Simulation summary

Within r²SCAN, GaSb (F-43m) with Mg on 1.56% of the Ga sites (2.7×10²⁰ cm⁻³) (periodic array of neutral dopants, at the undoped r2SCAN+rVV10 lattice) (remark: not checked against measurements) is found to have a calculated change in the band gap from the dopants' lattice strain alone of -0.016 eV.